Simulation summary

H3O⁺-assisted cleavage of the Ge–O bond by HF in water for the Ge(OH)2F-OGe(OH)3 cluster model of GeO2, 3 extra explicit H2O, [preassociated etchant] = 1 M, associative mechanism; PBE0-D3(BJ)/SMD//B3LYP-D4 (remark: this method missed its lab check; no saddle was found, so a constrained structure stands in for it); TS3 free energy vs. free reactants (Ge-O bond rupture, 25 °C): 23.3 kJ mol⁻¹
MeSH adsorbed on bare TiN(100), 0.86 intact molecules per nm²; r2SCAN+rVV10 (remark: this method missed its lab check); adsorption energy, negative when adsorption is favourable: -0.80 eV
tetragonal BaZn2Sn2 (space group P4/nmm), relaxed using the r2SCAN functional; HSE06 + Boltzmann transport with a constant mean free path (remark: not checked against measurements); Δρ_⊥/ρ_0 (orbital, averaged over three axes, Bλ = 100 T·nm): 4.7 %; Δρ_⊥/ρ_0 (orbital, averaged over three axes, Bλ = 1000 T·nm): 110 %; longitudinal orbital MR (three-axis average, field × mean free path = 100 T nm): 2.4 %; longitudinal orbital MR (three-axis average, field × mean free path = 1000 T nm): 20 %
B-doped layered hexagonal AlN (16.7% of cation sites, layers held flat), zero pressure, one Al40B8N48 SQS; r2SCAN+rVV10; mean Al charge state from Bader partitioning, positive for electron loss: 2.52 e; mean B charge state from Bader partitioning, positive for electron loss: 2.26 e; mean N charge state from Bader partitioning, positive for electron loss: -2.47 e
In-Ga-Zn oxide (amorphous, 3:1:1 metal atomic ratio), O vacancy (charge +1; the missing O was bonded to 4 In; nearest metals In at 2.1 Å, In at 2.2 Å, In at 2.6 Å, In at 2.6 Å and In at 3.7 Å); r2SCAN (remark: not checked against measurements; a learned potential made the glass; the structure isn't a minimum in HSE06; it may ionize in a larger cell; this form is never the stable one in HSE06); In, Ga and H hyperfine-induced ESR width (SD of the full spectrum about its centre): 261.3 mT; rms width of the whole ESR spectrum from In, Ga and H hyperfine coupling with the dominant nucleus omitted: 89.1 mT; normalized participation ratio of the spin density (~170-atom cell): 0.080
formation of IrCl(CO)* and CO* from IrCl(CO)2* on the (111) facet of Ir already carrying 3.9 CO* per nm², slab cell with a surface area of 1.03 nm²; r2SCAN+rVV10//rev-vdW-DF2 (remark: this method puts whole depositions too far uphill); energy of reaction with all species adsorbed separately: -0.19 eV
non-crystalline InGaZnO4 formed by cooling at 270 kelvin per picosecond, 24 Zn atoms, quenched structure 1, no defects; LAK on r2SCAN geometries (remark: such values missed their lab check; a learned potential made the glass); mean absolute C_Q(⁶⁷Zn) (all sites): 24.4 MHz; magnitude of the ⁶⁷Zn quadrupole coupling constant C_Q averaged over the 21 atoms with 4 O nearest neighbors: 23.1 MHz
the gas-phase ion-pair formation e⁻ + FSO3H → SO2(OH)⁺ + F⁻ + e⁻, parent molecule: fluorosulfonic acid; ωB97M-V//ωB97X-D3(BJ) (remark: not checked against measurements); thermodynamic threshold (T = 0 K): 10.77 eV
amorphous Si3N4 film surface with NH2 and NH site densities of 4.3 and 4.3 nm⁻², respectively, MoCl5 adsorbed on a full inhibitor layer of HCOOH (bound by HCOOH + NH2* → CHO2* + NH3; 4.3 per nm²), in-plane cell area 1.16 nm²; r2SCAN+rVV10 (remark: one patch of a glass that a learned potential made; the slab has a lower form); minimum Mo(molecule)–O(inhibitor) distance: 2.19 Å; elevation of the precursor's Mo above the highest non-hydrogen atom of the undisturbed layer: 1.0 Å; q_Bader of the adsorbed molecule: -0.08 e
zinc-blende GaAs (space group F-43m), C on Ga's site, charge -1; PBEsol (remark: from a small supercell, whose images affect the defect strongly; the force constants are rough); C self-force constant (same in all directions): 8.5 eV/Å²
regular As-As bond with added 2 H near the interface of Al2O3 on As-terminated In0.5Ga0.5As(001), at a depth of 1.2 Å in In0.5Ga0.5As, measured from interface 1 between its upper As-terminated (001) face and Al2O3; HISS (remark: one site in one model; one charge is only metastable; includes a wider rearrangement of the stack; the same calculation in HSE06 missed its lab check); ε(+2/+1) − E_VBM, In0.5Ga0.5As: 0.98 eV
C54 TiSi2(001) under a thin melt-quenched Ru layer, layer of 30 atoms per nm², mean of 2 samples, 157 Å² surface cell, with a the shortest axis and c the longest; r2SCAN + Boltzmann transport (remark: this method missed its lab check on pure metals; a learned potential made the layer; the bare face reconstructs in this cell; so thin a layer can crystallize, which makes the result depend on the cell); diffuse scattering fraction 1 - p (0 for specular scattering): 0.623; surface-scattering contribution to the resistivity–thickness product per surface, thick-film limit, averaged over current directions: 10.23 μΩ cm nm; one surface's contribution to (ρ − ρ_0)d in a thick film with current along [100]: 10.92 μΩ cm nm; one surface's contribution to (ρ − ρ_0)d in a thick film with current along [010]: 9.53 μΩ cm nm
diamond cubic Si (space group Fd-3m), S on Si's site next to interstitial C, net spin 1 μB at charge +1 and 0 μB at charge 0; DD-r2SCAN + one-dimensional multiphonon theory with HSE06 coupling (remark: the same atoms are lower as another defect; from an extrapolated curve; such values missed their lab check badly, and real capture can be far faster); direct multiphonon hole capture cross-section at 300 K, charge state 0: 1.5e-14 cm²
intermediate of the gas-phase silylation Ir(Me-amd)(CO)2 + SiH4 → Ir(SiH3)(CO)2 + HMe-amd, singlet, whose only reacting bonds are the old Ir-N and the new Ir-Si; HMe-amd: N,N'-dimethylacetamidine, Me-amd: N,N'-dimethylacetamidinate; r2SCAN-D4//ωB97X-D3(BJ) (remark: not checked against measurements); ΔH(298 K) relative to separated reactants: -50.1 kJ mol⁻¹
α-quartz silica (space group P3221), substitutional Ge on the Si site adjacent to substitutional Al on the Si site, charge 0, spin 1/2, about C1 symmetry, nucleus: Ge with 4 O at 1.71 to 1.80 Å, part of the defect, 1.8 Å from the atom with the most spin; DD-PBE0 on HSE06 geometries (remark: HSE06, which gave the structure, may spread the hole too far); germanium-73 quadrupole coupling constant (QCC): -38.4 MHz; N↑ − N↓ in the atom's Voronoi cell: -0.009 electrons
NbS3-HP (space group P21/m), r2SCAN structure, axes b < a < c; r2SCAN + Boltzmann transport with a constant mean free path (remark: this method missed its lab check; without dispersion, so weakly bound layers or chains may lie too far apart; a component's sign depends on the scattering that is assumed; so anisotropic that a polycrystal's value can lie far from the mean; numerically unsure, as it hardly conducts in one direction); ordinary Hall coefficient R_0 in the weak-field limit at 295 K, averaged over directions (negative for electron-like carriers): -26.8 ×10⁻¹⁰ m³/C